First-principles data

A silicon dopant on a zirconium site neighboring a carbon dopant on an oxygen site in monoclinic zirconia (charge -1, spin 1/2, on the O site with 4 Zr at a mean 2.21 Å, about C1 symmetry, nucleus: Zr with 6 O at 2.04 to 2.30 Å and 1 C at 2.38 Å, 2.38 Å from the atom with the most spin) was studied in DD-PBE0 on HSE06 geometries (remark: this charge is never the stable one), where its quadrupolar coupling constant of ⁹¹Zr equals -29.9 MHz and its spin-up minus spin-down electron count in the atom's Voronoi cell equals 0.060 electrons.
Ti on Al's site next to Zr on Al's site in wurtzite AlN in P63mc (charge +1, spin 1/2, about Cs symmetry, nucleus: Zr with 5 N at 2.03 to 2.87 Å, part of the defect, 3.12 Å from the atom with the most spin) was studied in HSE06 (remark: not checked against measurements), where its quadrupolar coupling constant of ⁹¹Zr equals -21.3 MHz and its asymmetry parameter η equals 0.47.
Within PBEsol on HSE06 geometries, Al on Zr's site next to interstitial H in HfZrO4 in Pc (polar orthorhombic phase, Hf and Zr in alternate (001) planes, charge -1, spin 1/2, about C1 symmetry, nucleus: Zr with 7 O at 2.06 to 2.28 Å, 3.47 Å from the atom with the most spin) (remark: not checked against measurements; this charge is never the stable one) is found to have a quadrupolar coupling constant of ⁹¹Zr of -18.1 MHz.
Within HSE06, a zirconium dopant on a gallium site neighboring a lithium dopant on a gallium site in monoclinic gallium oxide (charge +1, spin 1, on the Ga site with 4 O at a mean 1.84 Å and the Ga site with 6 O at a mean 2.00 Å, about C1 symmetry, nucleus: Zr with 6 O at 2.03 to 2.17 Å, part of the defect, 4.85 Å from the atom with the most spin) (remark: the sign means little, as η is near 1) is found to have a quadrupolar coupling constant of ⁹¹Zr of -35.8 MHz and an asymmetry parameter η of 0.92.
A vacancy on the oxygen sublattice neighboring a nitrogen dopant on an oxygen site in ZrSiO$_4$ (zirconium silicate) in No. 141 (charge 0, spin 1/2, about Cs symmetry, nucleus: Zr with 7 O at 2.06 to 2.24 Å, 3.76 Å from the atom with the most spin) was studied in DD-PBE0 on HSE06 geometries (remark: this charge is never the stable one), where its quadrupolar coupling constant of ⁹¹Zr equals -51.1 MHz and its spin-up minus spin-down electron count in the atom's Voronoi cell equals 0.118 electrons.
A zirconium dopant on an aluminum site neighboring a calcium dopant on an aluminum site in alpha-alumina in No. 167 (charge +2, spin 1, about C1 symmetry, nucleus: Zr with 6 O at 2.00 to 2.10 Å, part of the defect, 5.35 Å from the atom with the most spin) was studied in r²SCAN on HSE06 geometries, where its quadrupolar coupling constant of ⁹¹Zr equals -27.8 MHz and its spin-up minus spin-down electron count in the atom's Voronoi cell equals -0.001 electrons.